When a neutral arsenic vacancy defect (site 2 of 2) in orthorhombic Sc4As3Se [Cmmm] (32 atoms per supercell) is calculated with HSE12, the density of electronic states g(E) within roughly 0.4 eV on either side of the Fermi level is 0.241 states/eV per atom.

When the tetragonal In2AsBi(110) surface [I-42d] (film 4.6 angstroms in thickness) is calculated with sX-LDA, the calculated smallest valence-to-conduction band gap at the same k-point is 1.624 eV.

When the tetragonal VRu4Ge3(100) surface [I4/mmm] (film 6.3 angstroms in thickness) is calculated with HSE (remark: doubtful), the spin polarisation in the vicinity of the Fermi level is 30.92 %.

We ran r2SCAN0 on tetragonal Zn4S2SeTe [P-4m2] and found that its calculated largest spacing between adjacent energy levels near the Fermi level is 2.940 eV and its calculated electronic gap between occupied and empty levels is 2.940 eV.

When cubic TiNbMnRu [F-43m] is calculated with DFT-LDA (remark: doubtful: it includes the strain energy of another functional's geometry), the E_form is -0.36 eV atom⁻¹.

When a substitutional niobium impurity at the zirconium site in hexagonal Sc3Zr [P-6m2] (1 of 9 replaced) is calculated with vdW-DF2 (remark: doubtful: it includes the strain energy of another functional's geometry), the substitutional energy is 0.39 eV.

When neutral cobalt on the lithium site in monoclinic LiCoPO4 [C2/c] (42 atoms per supercell, pure elements as reference) is calculated with r²SCAN, the energy of formation is 4.04 eV.

When a neutral germanium vacancy defect (site 2 of 2) in monoclinic Ge4HfSnO8 [P2/m] (42 atoms per supercell, pure elements as reference) is calculated with GGA-PBEsol (remark: doubtful), the energy of formation is 1.75 eV.